DFT (PBEsol) predicts that the band of the Si-Cl stretch of Cl bonded to Si (mixed with the Si-Si stretch of Si bonded to three Cl and Si; one mode per cell) at the reacting site after the step Si-H* + SiCl4 → Si-SiCl3* + HCl on H-saturated Si(100)-2×1 (two H per dimer, one on each Si) (computational cell 1.2 nm² in area) (remark: not checked against measurements; the product may have lower forms; rough, from few k-points) has an IR intensity per cell summed over both in-plane directions of 13 km/mol.
r2SCAN+rVV10 gives the etch step (*O)2SiF2 + CHF3(g) → (*O)SiF3 + *OCHF2 (CHF3 breaking the Si-O back bond; once the site has reacted with 1 HF) on hydroxylated α-cristobalite SiO2(101) (4.9 OH/nm², single silanols) (simulation box with 1.63 nm² in-plane area) a Δμ_⊥ per cell (initial surface → adsorbed products, outward positive) of 0.04 e Å.
RPBE predicts that a 2-atom W cluster on Ta(110) (lowest form found, unreacted with the surface) (remark: the same calculation in r2SCAN+rVV10 missed its lab check) has a cluster binding energy per atom vs. separated adatoms on the surface (positive = bound) of 0.22 eV, a ΔE for detaching one adatom to infinite separation on the surface of 0.43 eV, an energy per atom relative to the bulk metal of 1.35 eV and a cluster binding energy per atom with respect to atoms in vacuum (> 0 if bound) of 6.30 eV.
RPBE predicts that Ag on Ti's site in alpha-Ti (P63/mmc) (remark: the same calculation in PBEsol missed its lab check) has a defect relaxation volume of -0.1 Å³, a dE_f/dε for biaxial strain in the (001) plane, tension positive of 20 meV/% and a dE_f/dε (uniaxial stress ∥ [100], tensile ε > 0) of 6 meV/%.
r2SCAN meta-GGA predicts that In2O3 (Ia-3) with Lu on 6.25% of the In sites (1.9×10²¹ cm⁻³) (periodic array of neutral dopants, site beside 6 O, at the undoped r2SCAN lattice, site symmetry 2, no spin-orbit coupling) (remark: not checked against measurements; another form is close in energy, and other methods may prefer it) has a number of free carriers per dopant atom in the host bands of 0.00.
DFT (PBEsol) gives wurtzite Al0.75Sc0.25N alloyed with Y at 2.08% of the cation sites (zero pressure, one Al35Sc12YN48 SQS) (remark: the same calculation in r2SCAN+rVV10 missed its lab check) an optical dielectric constant normal to the c-axis of 5.28 and a high-frequency dielectric constant parallel to the c axis of 5.54.
DD-r2SCAN predicts that a C interstitial (C(i)) in wurtzite aluminium nitride (P63mc, no. 186) (total spin moment of 2 μB in the 0 charge state and 1 μB in the -1 charge state, with a metastable structure in the 0 charge state) (remark: the spin is unsure) has a (0/-1) acceptor level above the valence band of 4.16 eV and a (0/-1) acceptor level below the conduction band of 2.48 eV.
rev-vdW-DF2 on r2SCAN+rVV10 geometries gives one HCl molecule in non-crystalline SiOCN with 11 atom % H (represented by Si40O40N18C10H14) (at one cell's bottleneck, in a ring of 8 Si, 1 C, 2 N and 5 O atoms, centred 2.19 Å from the nearest atom of the undisturbed glass, closest contact H to H 2.09 Å) (remark: not checked against measurements; the glass is a bond-switching model; for the intact gas, which may also react with the glass) an E_TS − E_gas for permeation (TS: highest point of the easiest path through the glass, gas: free-gas reference state) of 0.55 eV and a migration energy E_m (deepest site to the peak of the lowest-barrier path across the glass) of 1.03 eV.
r2SCAN+rVV10//rev-vdW-DF2 predicts that the step in which adsorbed Ir(CH2CHCH2)3 and adsorbed H react to give adsorbed Ir(CH2CHCH2)2 and adsorbed CH3CHCH2 on Ir(211) (remark: the same calculation in rev-vdW-DF2 missed its lab check; a much lower path may exist; only an estimate, as no saddle converged) has a barrier height from the separately adsorbed reactants of 1.93 eV.
ωB97M-V//ωB97X-D3(BJ) gives gaseous Zn(NiPr2) (name: (diisopropylamido)zinc) (remark: a ground state's spin is unsure; the ion is at best metastable) a ΔE_relax (cation, neutral geometry → cation geometry) of -0.25 eV.
r2SCAN on r2SCAN+rVV10 geometries gives a free-standing (111) slab of polar orthorhombic (Pca21) Hf0.5Zr0.5O2 with 5 cation layers (polar axis c, Hf and Zr in alternate planes, at -3% biaxial strain, with 1 × (OH⁻ added on the positive face and H⁺ added on the negative face) per 43 Å² cell) (remark: not checked against measurements) a surface energy γ (mean of both faces, relative to the equally strained crystal and free H2O at 0 K) of 0.8 J m-2, an energy relative to the bulk monoclinic (P21/c) phase without strain and free H2O at 0 K of 364.2 meV per cation and a parent-crystal energy at the film's strain, referenced to the bulk monoclinic P21/c phase at zero strain of 148.9 meV per cation.
r2SCAN meta-GGA gives C on Si's site next to interstitial H in β-Si3N4 (P63/m) (charge -3, C1 symmetry, local vibrational mode: the highest of 3 found about its light atoms, mainly a stretch of C-H) (remark: further local modes may be missing) a wave number within the harmonic approximation of 3246 cm-1, a harmonic wavenumber with deuterium substituted for the hydrogen atom of the defect of 2382 cm-1 and a vibrational frequency in the harmonic approximation with the defect's C labelled as ¹³C rather than ¹²C of 3237 cm-1.